First-principles data

- SrHfP2O8 (P-3): SevenNet-l3i5 (machine-learned potential) min. optical phonon freq. at Γ (imag. as negative) -47.56 cm-1
- Li5PS (P4/mmm), ε = +1.6% along [001], all other strain components zero: r2SCAN min. optical phonon freq. at Γ (imag. as negative) 160.7 cm-1, average electronic part of the relative permittivity 5.186, zero-frequency electronic refractive index (directional average) 2.277, Δn (ne − no) -0.012
- TaW2Mo (Immm), external pressure of 8 GPa: r2SCAN min. optical phonon freq. at Γ (imag. as negative) 159.8 cm-1
- BaCaIr2Ge6 (Amm2): MACE-MPA-0 (machine-learned potential) min. optical phonon freq. at Γ (imag. as negative) 74.29 cm-1
- TaMnIrAl (F-43m), -0.75% axial strain in the [111] direction: PBEsol min. optical phonon freq. at Γ (imag. as negative) 172.1 cm-1
- GePb3C3Sn (R3m): PET-OMAD-S (machine-learned potential) min. optical phonon freq. at Γ (imag. as negative) 16.86 cm-1
- Pb4GeSe3Te2 (R3m), lattice fixed to that of Pb4SnSe3Te2: HSE06 min. optical phonon freq. at Γ (imag. as negative) -77.93 cm-1
- LiRuAs2O6 (R3): PBEsol (remark: not the ground state) min. optical phonon freq. at Γ (imag. as negative) 80.22 cm-1
- Sr4NiPtCu2P4 (Imm2): r2SCAN min. optical phonon freq. at Γ (imag. as negative) 77.96 cm-1
- Pt4GaSi (P4/mmm): MACE-MPA-0 (machine-learned potential) min. optical phonon freq. at Γ (imag. as negative) 81.29 cm-1
- L12 ZrRh3, +3.6% biaxial strain parallel to (111): HSE03 min. optical phonon freq. at Γ (imag. as negative) 130.4 cm-1
- K2CaMgAs2 (P-4m2): r2SCAN min. optical phonon freq. at Γ (imag. as negative) 77.52 cm-1, mean κ_lat (T = 300 K) 1.720 W/m·K, lattice thermal conductivity perpendicular to the c axis at room temperature 1.964 W/m·K, κL,c(300 K) 1.230 W/m·K, directionally averaged lattice thermal conductivity at room temperature without isotope scattering 1.731 W/m·K
- Y6P3TeSe2 (C2/m), on the lattice of Sc6P3TeSe2: PET-MAD-S 1.6 (machine-learned potential) min. optical phonon freq. at Γ (imag. as negative) 84.63 cm-1
- Ba3Lu4O9 (R3), ε = +1.5% along [1-100], all other strain components zero: r2SCAN min. optical phonon freq. at Γ (imag. as negative) 33.37 cm-1, average electronic part of the relative permittivity 3.994, zero-frequency electronic refractive index (directional average) 1.998
- Nb4CN3 (Amm2): PBEsol min. optical phonon freq. at Γ (imag. as negative) 210.4 cm-1, electron-phonon mass enhancement parameter λ 0.221, mean free path of electrons at room temperature 9.141 nm
- SnBr2I2 (C2/c), external pressure of 4.5 GPa: HSE06+D3(BJ) min. optical phonon freq. at Γ (imag. as negative) 34.02 cm-1
- NiAgCu3 (Imm2), +1.5% biaxial strain in the (001) plane: EAM (force field) min. optical phonon freq. at Γ (imag. as negative) 84.63 cm-1
- TaRuIrAl (Pmmm): r2SCAN min. optical phonon freq. at Γ (imag. as negative) 87.35 cm-1
- Na2BaO2 (P-3m1): BEEF-vdW min. optical phonon freq. at Γ (imag. as negative) 91.17 cm-1
- L12 TiCo3, -2.4% biaxial strain parallel to (110): MEAM (force field) min. optical phonon freq. at Γ (imag. as negative) 170.7 cm-1
- Al2NP (Pmc21): PET-OMat-S (machine-learned potential) min. optical phonon freq. at Γ (imag. as negative) 130.0 cm-1, mean κ_lat (T = 300 K) 47.25 W/m·K, directionally averaged lattice thermal conductivity at room temperature without isotope scattering 47.26 W/m·K
- BaAgIn6 (P4/mmm): PBEsol min. optical phonon freq. at Γ (imag. as negative) 20.08 cm-1, basal-plane ρe-ph at room temperature 19.04 μΩ cm, 300 K lattice-scattering resistivity along c 41.11 μΩ cm, electron-phonon mass enhancement parameter λ 0.427, mean free path of electrons at room temperature 9.397 nm
- Zn2ScAl3O8 (R-3m), lattice fixed to that of Zn2ScGa3O8: r2SCAN min. optical phonon freq. at Γ (imag. as negative) 155.7 cm-1
- SrSn5 (P6/mmm): PET-OMAD-S (machine-learned potential) min. optical phonon freq. at Γ (imag. as negative) 35.81 cm-1
- Cu2Al (C2/m): r2SCAN min. optical phonon freq. at Γ (imag. as negative) 101.1 cm-1
- Y2AuZnSi2 (P-6m2): SevenNet-0 (machine-learned potential) min. optical phonon freq. at Γ (imag. as negative) 60.82 cm-1
- PtTiCu2 (Cmmm): HSE06 min. optical phonon freq. at Γ (imag. as negative) 103.9 cm-1
- CrB-type niobium monoboride, shear strain of +4.5% between the [001] and [010] directions: PET-OMAD-S (machine-learned potential) min. optical phonon freq. at Γ (imag. as negative) 201.8 cm-1
- Sr2HfS4 (Pbam), -0.5% axial strain in the [010] direction: PBEsol min. optical phonon freq. at Γ (imag. as negative) 20.34 cm-1
- InGa3P2As2 (R3m): HSE06 min. optical phonon freq. at Γ (imag. as negative) 46.39 cm-1
- YRhInGa4 (P4/mmm): SevenNet-0 (machine-learned potential) min. optical phonon freq. at Γ (imag. as negative) 64.82 cm-1
- TiMoC2 (R3m): r2SCAN min. optical phonon freq. at Γ (imag. as negative) 220.1 cm-1